First-principles data

Formula  Method  Remark  Result
film of tetragonal TiGa$_{3}$ (112) on orthorhombic ScGe (001)  r2SCAN+rVV10  -  ideal work of separation 1.92 J m-2; minimum atom–atom distance between film and substrate 2.54 Å; Φ(TiGa$_{3}$) − Φ(ScGe) 0.41 eV
I4/mcm CuAl2(101) on I-42d CuGaS2(101)  r2SCAN+rVV10  this method failed a lab check: work of separation  ideal work of separation 1.42 J m-2
R-3m Pt2Te3(0001) on I-43d Bi4Si3O12(110)  r2SCAN+rVV10  this method failed a lab check: work of separation  ideal work of separation 0.24 J m-2
film of TiO$_{2}$ (100) (P4$_{2}$/mnm) on cubic SrSe (100)  r2SCAN+rVV10  -  ideal work of separation 0.74 J m-2; minimum atom–atom distance between film and substrate 2.44 Å; interface dipole potential step ΔV 0.99 eV
film of cubic Y$_{2}$O$_{3}$ (110) on cubic GaSb (110)  r2SCAN+rVV10  -  ideal work of separation 0.56 J m-2; minimum atom–atom distance between film and substrate 1.88 Å; interface dipole potential step ΔV -1.36 eV
film of orthorhombic ZrO$_{2}$ (110) on cubic InAs (110)  r2SCAN+rVV10  -  ideal work of separation 0.73 J m-2; minimum atom–atom distance between film and substrate 2.09 Å; interface dipole potential step ΔV -1.45 eV
film of cubic LaTe (100) on rhombohedral MgPSe$_{3}$ (0001)  r2SCAN+rVV10  this method failed a lab check: work of separation  ideal work of separation 1.15 J m-2
R-3c LaAlO3(11-20) on Fm-3m PbSe(110)  r2SCAN+rVV10  -  ideal work of separation 0.61 J m-2; minimum atom–atom distance between film and substrate 2.48 Å; interface dipole potential step ΔV 0.26 eV
Fm-3m CsH(110) on R-3m Cs2O(0001)  r2SCAN+rVV10  -  ideal work of separation 0.18 J m-2; minimum atom–atom distance between film and substrate 2.88 Å; interface dipole potential step ΔV 0.27 eV
film of SiO$_{2}$ (110) (I-42d) on tetragonal ZrO$_{2}$ (001)  r2SCAN+rVV10  -  ideal work of separation 2.95 J m-2; minimum atom–atom distance between film and substrate 1.64 Å; interface dipole potential step ΔV 1.49 eV
film of tetragonal V$_{5}$Si$_{3}$ (110) on hexagonal Ni$_{3}$N (0001)  r2SCAN+rVV10  -  ideal work of separation 5.39 J m-2; minimum atom–atom distance between film and substrate 1.86 Å; Φ(V$_{5}$Si$_{3}$) − Φ(Ni$_{3}$N) -1.35 eV
film of monoclinic V$_{2}$O$_{5}$ (001) on monoclinic LuNbO$_{4}$ (22-1)  r2SCAN+rVV10  -  ideal work of separation 0.44 J m-2; minimum atom–atom distance between film and substrate 2.37 Å; interface dipole potential step ΔV -0.23 eV